DFT results

## ordered SrHf₀.₅Zr₀.₅O₃ (Fm-3m, No. 225)
DFT-PBE results
calculated band gap: 3.56 eV

## WNbS₂Se₂ (P-6m2, No. 187), uniaxial strain ε = +3% along [11-20]
optB88-vdW results
calculated band gap: 0.00 eV

## RbKSeBr₆ (P4/nmm, No. 129)
DFT-PBE results
calculated band gap: 1.71 eV

## K6TaNbO16 (C2), -3% biaxial strain in the (001) plane, other dimensions held
HSE06@PBE results
calculated band gap: 5.25 eV

## TaWS₂Se₂ (P-3m1, No. 164)
DFT (LDA) results
calculated band gap: 0.00 eV

## copper sulfide (Cu₂S) (Pn-3m, No. 224)
HSEsol results
calculated band gap: 2.62 eV
experiment: Cu2S (chalcocite, orthorhombic): band gap 1.2 eV (direct)

## ordered Sc₀.₅In₀.₅N (P3m1, No. 156)
DFT (LDA) results
calculated band gap: 1.49 eV

## half-Heusler CoTiSb, -2.4% biaxial strain parallel to (111)
DFT-PBE results
calculated band gap: 0.97 eV

## hafnium tungsten titanium oxide (HfWTi₂O₈) (P-4m2, No. 115), +3% (110) biaxial strain, out-of-plane dimension fixed
DFT-PBEsol results
calculated band gap: 0.00 eV

## ordered In₀.₇₅Sc₀.₂₅N (Pm, No. 6)
hybrid DFT (HSE06) results
calculated band gap: 1.55 eV

## ordered HfTe₀.₅Se₀.₅S, ultrathin sheet
DFT (r2SCAN) results
calculated band gap: 0.92 eV

## intermetallic BeAl (P-6m2, No. 187), 16 GPa
LAK results
calculated band gap: 0.00 eV